r²SCAN+rVV10 gives SiH3 on unpassivated NiSi(010) in Pnma notation (short axis = b) (molecularly adsorbed at 0.89 per nm²) (remark: the thin slab distorts; the surface is metastable, as it has a lower form; at best metastable, as a reacted form is lower in r2SCAN+rVV10) a closest bonding distance of adsorbate Si to surface Ni of 2.31 Å, a shortest Si–Si adsorbate–surface bond of 2.33 Å, a closest bonding distance of adsorbate H to surface Ni of 1.60 Å and a largest Δd(Si-H) on adsorption of 0.170 Å. transition-state theory on rev-vdW-DF2//r²SCAN+rVV10 gives the reaction N-H* + MoO2Cl2 → N-MoO2Cl* + HCl at a full inhibitor layer of 2,2,6,6-tetramethyl-3,5-heptanedione (enol) (bound by Hthd + NH2* → C11H19O2* + NH3; 1.7 per nm²) on non-crystalline Si3N4 with 4.3 surface NH2 and 4.3 surface NH per square nanometer (at a gas pressure of 10 Pa, in a 1.16 nm² simulation cell) (remark: not checked against measurements; from a constrained structure, not a true saddle; its edge-sharing tetrahedra may be unusually reactive; one patch of a glass that a learned potential made; the slab has a lower form; with estimated vibrations) a log10 of the site-normalised net rate (s⁻¹) at 250 °C, parallel reactions not considered of -14.6, a log10 of the site-normalised net rate (s⁻¹) at 400 °C, parallel reactions not considered of -11.4 and a log10 of the site-normalised net rate (s⁻¹) at 550 °C, parallel reactions not considered of -9.3. r²SCAN + Kubo-Greenwood on PBEsol geometries gives a random distribution of interstitial carbon in cobalt monosilicide (space group P213, No. 198) (defect-to-lattice-site ratio 6.2:100, frozen ions, orientationally averaged) (remark: not checked against measurements; unreliable and perhaps mostly an artifact, as the method gives even the perfect crystal a sizable resistivity; the host has few or slow carriers, so it may be off severalfold; the interstitials may not be on their most stable site; another site could change it twofold or more; a cell changed shape, which a film might not allow; not fully relaxed) a ρ_res of 385 μΩ cm and a concentration-normalised residual resistivity of the defects of 62 μΩ cm per % of sites. harmonic transition-state theory on optB88-vdW//rev-vdW-DF2 gives the reaction ZrCp2* → Zr(Cp)* + (Cp)* on Si-terminated ZrSi2(021) (axes c < a < b) (remark: the same calculation in rev-vdW-DF2 missed its lab check on barriers; DFT didn't follow the whole path) a log10 of the forward rate constant in s⁻¹ at 200 °C of 1.0, a log10 of the forward rate constant in s⁻¹ at 300 °C of 3.2, a log10 of the forward rate constant in s⁻¹ at 400 °C of 4.8 and a lg(k_rev/s⁻¹) at 300 °C, site-normalised, unit coverages of 0.9. r²SCAN+rVV10 predicts that one H2 molecule in C96H54 model of a-C:H at 36 at% H (bottleneck of a single cell, C21 ring, center 1.46 Å from nearest unperturbed host atom, min. contact H–H 1.82 Å) (remark: the glass is a bond-switching model) has a hopping distance for the barrier crossing of 5.1 Å, a maximum net displacement of a glass atom in the jump over the barrier of 0.1 Å, an E_m of that single hop from its higher-energy site (coarser settings) of 0.63 eV and an E_TS − E(deeper site) for that single hop at coarser settings of 0.79 eV. LDA predicts that AlN (wurtzite), Y content 16.7% of cation sites ((0001) epitaxial film, +3% biaxial strain, alloy modeled by one Al40Y8N48 SQS) (remark: not checked against measurements) has an ε_11^S (static, ⊥ c) of 10.01 and a low-frequency dielectric constant for E ∥ c, clamped cell of 12.93. RPBE//r²SCAN+rVV10 gives the reaction H2O(g) → O(surface) + H2(g) on initially bare TiN(100), after adsorbing 2.8 O per nm² (0.71 nm² cell) (remark: not checked against measurements; a rebuilt layer, which a real surface needn't reach) a mean differential reaction energy over the range from zero to this coverage of -0.39 eV. transition-state theory on r²SCAN+rVV10 predicts that one He atom in amorphous SiBCN with 8 at.% H (Si28B24N54C8H10 model) (at the bottleneck window of one cell, a ring made up of 4 Si, 5 B and 9 N, centered 1.82 Å from the nearest atom of the guest-free glass, shortest contact r(He···H) = 1.91 Å) (remark: not checked against measurements; the glass is a bond-switching model; uncertain by an order of magnitude or more; a real film may be far more permeable) has a cell-specific log10 permeability (mol/(m s Pa), dilute gas, T = 25 °C) of -15.1, a cell-specific log10 permeability (mol/(m s Pa), dilute gas, T = 200 °C) of -14.3 and a cell-specific log10 permeability (mol/(m s Pa), dilute gas, T = 400 °C) of -13.8.